Computed values

| Crystal | Symmetry | System | Method | Remark | Result |
|---|---|---|---|---|---|
| the reaction CHOH* → HCO* + H* on Si-terminated tetragonal MoSi2(112) | - | - | harmonic transition-state theory on r2SCAN+rVV10//rev-vdW-DF2 | the same calculation in rev-vdW-DF2 missed its lab check on barriers; the surface itself rearranges | log10 of the forward rate constant in s⁻¹ (200 °C) 5.3; log10 of the forward rate constant in s⁻¹ (300 °C) 6.8; log10 of the forward rate constant in s⁻¹ (400 °C) 7.8 |
| Al | Fm-3m | free-standing 0.69 nm thick (111) film, 3 atomic layers, 300 K, current along [10-1] | PBEsol on rescaled r2SCAN geometries | not checked against measurements | ballistic conductance per width (Fermi level shifted by -0.2 eV) 10.4 G₀/nm; ballistic conductance per width (Fermi level shifted by -0.1 eV) 10.1 G₀/nm; ballistic conductance per width (Fermi level shifted by +0.1 eV) 11.4 G₀/nm; ballistic conductance per width (Fermi level shifted by +0.2 eV) 11.6 G₀/nm |
| Hf(NEtMe)4 adsorbed on amorphous SiO2 with 2.1 OSiMe3 and 2.1 OH per nm² | - | coverage 0.69 per nm², intact | rev-vdW-DF2//r2SCAN+rVV10 | not checked against measurements; one small patch, and a learned potential made the glass; the surface is metastable, as it has a lower form | adsorption energy (negative if bound) -0.82 eV |
| amorphous Si<sub>3</sub>N<sub>4</sub> film surface with NH<sub>2</sub> and NH site densities of 4.3 and 4.3 nm⁻², respectively | - | reaction [C2H3O2]* + Mo(NMe2)4 → NMe2* + [C2H3O2]Mo(NMe2)3 (Mo(NMe2)4 = tetrakis(dimethylamido)molybdenum) at a full inhibitor layer of acetic acid (bound by AcOH + NH2* → C2H3O2* + NH3; 4.3 per nm²), 1.16 nm² cell, gas at 10 Pa | transition-state theory on HSE06-D3(BJ)//r2SCAN+rVV10 | not checked against measurements; its edge-sharing tetrahedra may be unusually reactive; one patch of a glass that a learned potential made; the slab has a lower form; with estimated vibrations | log10 of the net rate per site in s⁻¹, ignoring competing reactions (150 °C) -33.3; log10 of the net rate per site in s⁻¹, ignoring competing reactions (250 °C) -27.5; log10 of the net rate per site in s⁻¹, ignoring competing reactions (350 °C) -23.5 |